First-principles data

zinc-blende CdTe (F-43m) was studied in GW (G₀W₀@PBEsol), where its calculated smallest direct gap equals 1.380 eV. Experiment gives it a band gap of 1.47 eV (zinc blende, 298 K).
trigonal MoSe2Te2W (P3m1, trigonal) ((0001)-plane biaxial strain: +1.5%) was studied in HSE06@PBE, where its calculated smallest direct gap equals 0.843 eV.
Within r2SCAN, monoclinic C6Si5Sn (C2, monoclinic) (under 15 GPa pressure) is found to have a calculated smallest direct gap of 1.846 eV.
TlF (Fm-3m) was studied in HSE06@PBE, where its calculated smallest direct gap equals 3.281 eV.